Simulation summary

Compound & Space group & System & Functional & Remark & Result \\
\hline
ZnMgGe & F-43m & - & PET-OMAD-S (machine-learned potential) & - & E_form -0.1 eV per atom \\
TaLi3Se4 & P-43m & - & HSE06 & - & calculated density 3.460 g/cm3; average distance from each atom to its closest neighbor 2.481 Å; a-axis lattice constant 6.287 Å; avg. NN distance at the Se site (4 neighbors) 2.571 Å \\
niobium gallium carbide MAX phase & P63/mmc & (11-20) biaxial strain, ε = +2.4% & PBEsol & without LO-TO splitting & maximum zone-center phonon frequency (no LO-TO splitting) 658 1/cm \\
CuPt-ordered AlGaAs2 & - & (0001) biaxial strain, ε = +0.75% & SevenNet-0 (machine-learned potential) & - & strain energy 1.039 meV/atom; direction-averaged in-plane stress σ_ip (positive for tension) 0.920 GPa \\
Rh2La2Sb & Immm & - & r²SCAN & - & density of states within about 0.2 eV of the Fermi energy 0.471 states/eV per atom; ħω_p (directional average) 3.222 eV; ρ_0λ averaged over transport directions 22.70 10⁻¹⁶ Ω m² \\
Ga3Ni4Mn & R-3m & - & PBEsol & - & minimum optical phonon frequency ω_min at the Γ point (imaginary modes negative) 81.63 1/cm \\
Zn2Hg2Cd3Te7 & R3m & - & PET-OMat-S (machine-learned potential) & - & minimum optical phonon frequency ω_min at the Γ point (imaginary modes negative) 15.66 1/cm; average lattice thermal conductivity at 300 K 1.500 W/mK; phonon thermal conductivity perpendicular to the c-axis at 300 K 1.548 W/mK; lattice thermal conductivity κ_L along c at 300 K 1.404 W/mK; directionally averaged lattice thermal conductivity at 300 K without isotope scattering 1.511 W/mK \\
HfNi2Si2 & I4/mmm & on the lattice of TiNi2Si2 & HSE06 & without LO-TO splitting & maximum zone-center phonon frequency (no LO-TO splitting) 541 1/cm \\
InAgAuPt & P42/mmc & - & SevenNet-0 (machine-learned potential) & - & minimum optical phonon frequency ω_min at the Γ point (imaginary modes negative) 48.40 1/cm \\
YSr2S3 & P-3m1 & - & PBEsol & - & calculated energy band gap 0.0 eV \\
Ba2V3O9 & P21 & -1% biaxial strain in the (001) plane & PBEsol & - & net magnetic moment μ 0.1 μ_B/atom \\
PdB & Cmcm & - & LDA & - & density of states within about 0.2 eV of the Fermi energy 0.321 states/eV per atom; ⟨v_F⟩ 5.751 10⁵ m/s \\